DFT results

compound & symmetry & case & method & calculated smallest direct gap [eV] \\
\hline
CaPbW2O8 & I-4 & at 15 GPa & r²SCAN+SOC & 2.753 \\
SnSiO4 & Pmn21 & - & PBE+D3 & 1.727 \\